* 4H-Ge (P63/mmc), P substituting for Ge (site 2 of 2), 1 in 32: r²SCAN lattice parameter a 4.017 Å, lattice constant c 13.08 Å, average distance from the dopant site to its 4 nearest neighbors 2.437 Å, change in average atomic volume 0.228 %